{"compound": "Ti3Rh4Zn", "space_group": "R-3m", "method": "r²SCAN", "wavelength (dip in reflectance) [nm]": 740, "reflectance (dip in reflectance) [%]": 47}
{"compound": "VWIr2", "space_group": "Cmmm", "method": "r²SCAN", "wavelength (dip in reflectance) [nm]": 690, "reflectance (dip in reflectance) [%]": 55}
{"compound": "BaAg2In", "space_group": "R-3m", "method": "r²SCAN", "wavelength (dip in reflectance) [nm]": 420, "reflectance (dip in reflectance) [%]": 27}
{"compound": "Ti2Zn5Sn", "space_group": "Pbam", "method": "r²SCAN", "wavelength (dip in reflectance) [nm]": 400, "reflectance (dip in reflectance) [%]": 36}
{"compound": "SrLaPt2Ga2", "space_group": "P-3m1", "method": "r²SCAN", "wavelength (dip in reflectance) [nm]": 420, "reflectance (dip in reflectance) [%]": 32}
{"compound": "BaCaMgSn2", "space_group": "I-4m2", "method": "r²SCAN", "wavelength (dip in reflectance) [nm]": 480, "reflectance (dip in reflectance) [%]": 43}
{"compound": "Mg14ZrZn", "space_group": "P-6m2", "method": "r²SCAN", "wavelength (dip in reflectance) [nm]": 520, "reflectance (dip in reflectance) [%]": 75}
{"compound": "Ba2TaNbO6", "space_group": "Fm-3m", "method": "r²SCAN", "wavelength (dip in reflectance) [nm]": 540, "reflectance (dip in reflectance) [%]": 2}